Calculated properties

cubic BaSnO3 in Pm-3m / HSE06 / computed E_gap: 2.6 eV [experiment: band gap = 3.1 eV (perovskite)]
PdAg2P2O7 in C2/c, #15 / HSE06 / computed E_gap: 3.2 eV